Rb2SnCl2F2 (space group Pnma, #62) by r2SCAN meta-GGA => electronic dielectric permittivity εel (r2SCAN meta-GGA) 2.67
CsSnBi (space group C2221), temperature: 300 by r2SCAN meta-GGA => max. principal κL (300 K, BTE, r2SCAN) 0.26 W/(m·K), isotopically pure average lattice thermal conductivity at 300 K (r2SCAN, BTE) 0.26 W/(m·K), 4ph scattering rate Γ_4ph normalised by the total rate for heat-carrying modes at 300 K (BTE with r2SCAN force constants) 11.1 %, phonon mean free path at 50% cumulative lattice thermal conductivity at 300 K (BTE, r2SCAN) 14.1 nm, r2SCAN phonon thermal conductivity in the a direction at 300 K from Boltzmann transport theory 0.26 W/(m·K), b-axis κl at T = 300 K obtained by solving the BTE with the r²SCAN functional 0.26 W/(m·K)
NbVO5 (space group P4/n, #85) by r²SCAN+U => shear elastic modulus 47 GPa, elastic modulus 102 GPa
CuGaSnTe4 (space group I-4, #82) by HSE06 hybrid DFT => volume per atom 31.6 Å³ per atom
TlBiO2 (space group Pm, #6) by r2SCAN meta-GGA => E_form -0.98 eV per atom
Ca2Al3Zr14N19 (space group P3m1, #156) by r2SCAN meta-GGA => E_form -1.83 eV per atom
GaSBr (space group Pmn2_1, #31) by HSE06+D3 => calculated smallest direct band-gap energy Eg,dir 3.41 eV, density ρ 4.05 g/cc, decomposition energy (negative if stable) -25 meV atom⁻¹
Ag2AuSn5P6 (space group Cm, #8) by HSE06 hybrid DFT => calculated smallest direct band-gap energy Eg,dir 0.97 eV
Rb3AgAu3 (space group Imm2, #44) by r²SCAN+rVV10 => net magnetic moment μ 0.00 μB/atom
ErTaRu2 (space group Fm-3m, #225) by r2SCAN meta-GGA => density ρ 13.51 g/cc, decomposition energy (negative if stable) 54 meV atom⁻¹, total density of states (TDOS) at EF 0.14 per eV per atom
ScGa (space group Cmcm) by r2SCAN meta-GGA => compression modulus 83 GPa
GeSe (space group Cmc21) by DD-r²SCANH with spin-orbit coupling => DD-r²SCANH direct–fundamental gap difference Eg,dir − Eg 0.02 eV
PbSn2GeTe4 (space group Cm, #8) by AMSET without the carriers' screening of phonons (r²SCAN's bands fitted to HSE06's, with spin-orbit coupling) => AMSET-predicted Seebeck coefficient α at nh = 10¹⁹ cm⁻³ and T = 600 K 309 uV/K, polar optical phonon scattering rate of holes in the pure crystal at 600 K 60.0 per ps, POP share of the total hole scattering rate at 600 K (pure crystal) 74 %, p-type conductivity at p = 10¹⁹ cm⁻³ and 600 K (AMSET) 169 S/cm
K3Na2AlGe2S8 (space group P1) by HSE06 hybrid DFT => calculated band gap 3.73 eV
KBa3Hf2Nb2O12 (space group P-4m2, #115) by r²SCAN+rVV10 => volume per atom 13.8 Å³ per atom
CoBO3 (space group Ama2, #40) by r2SCAN meta-GGA => E_form -1.81 eV per atom
ThZnSbN (space group P4/nmm, #129) by HSE06 hybrid DFT => calculated band gap 0.46 eV
I-copper tungsten selenide, temperature: 600, bands: hse06, carriers: holes, doping: 19 by strained cells' stresses (r²SCAN) => longitudinal modulus used as AMSET input 40 GPa
Sn19Ge4 (space group I-43m, #217) by r2SCAN meta-GGA => volume per atom 35.8 Å³ per atom
La4Ir2Sn3Ge2 (space group C2/m, #12) by r2SCAN meta-GGA => compression modulus 74 GPa
Na6LaSb3 (space group Immm) by HSE06 hybrid DFT => E_form -0.64 eV per atom
Cu4Si3O8 (space group R-3m, #166) by r²SCAN+U => density ρ 5.39 g/cc, decomposition energy (negative if stable) 216 meV atom⁻¹
lead metatantalate (space group R-3m, #166) by r2SCAN meta-GGA => E_form -2.77 eV per atom
Pb4Al6O12Te (space group I-43m), temperature: 300 by Boltzmann equation in r²SCAN => lattice thermal conductivity (κxx + κyy + κzz)/3 at 300 K (r2SCAN, BTE) 1.35 W/(m·K), lowest directional κL at 300 K (r2SCAN, phonon BTE) 1.35 W/(m·K), ratio of κL in the most conductive direction to that in the least conductive at 300 K (Boltzmann transport, r²SCAN) 1.00, average frequency-normalised phonon broadening at 300 K at the r2SCAN level 4.8 %
Cd7In6Si4As16(321) surface (space group I-43m, #217) by r²SCAN+rVV10 (remark: perhaps lowered by a distortion) => surface energy 0.70 J m-2
ScInO3(10-17) surface (space group R-3, #148) by r2SCAN meta-GGA => surface energy 1.47 J m-2
CoAl5(BO3)6 (space group P-1, #2) by r2SCAN meta-GGA => density ρ 3.83 g/cc, decomposition energy (negative if stable) 14 meV atom⁻¹, cohesive energy of the solid 6.47 eV per atom
Sr3Y3N5 (space group Cm) by DFT (PBEsol) => E_form -1.20 eV per atom
CsGaSb3As (space group Pnma, #62) by r²SCAN+rVV10 => volume per atom 32.7 Å³ per atom
TaNbSiTe4 (space group P21/c), temperature: 300, mass of: Ta, mass: 92.9 by Boltzmann equation in r²SCAN+rVV10, with Ta's mass set to 92.9 => wave-like tunneling fraction of the lattice thermal conductivity at 300 K from the Boltzmann transport equation in r2SCAN with the mass of one element altered 1.00 %, Γ_4ph/Γ_total of heat-carrying phonons at 300 K (r2SCAN, BTE, mass of one element changed) 2.0 %, Λ50 at 300 K (phonon BTE, r2SCAN, mass of one element changed) 115.3 nm, r2SCAN phonon thermal conductivity in the a direction at 300 K from Boltzmann transport theory with one element's mass artificially altered 2.85 W/(m·K), phonon thermal conductivity along the b axis at T = 300 K from r²SCAN Boltzmann transport calculations with the mass of one atomic species modified 17.76 W/(m·K), phonon thermal conductivity in the c direction at 300 K from the BTE with r2SCAN force constants and one element assigned a different mass 18.47 W/(m·K)
Be2ScSbO6 (space group R-3) by r²SCAN, at 300 K with vibrations => mean atomic volume at T = 300 K (r²SCAN, lattice vibrations included) 10.06 Å³ per atom
EuDy2Ta2WN6(312) surface (space group Cmcm, #63) by r2SCAN meta-GGA => E_vac − EF 3.29 eV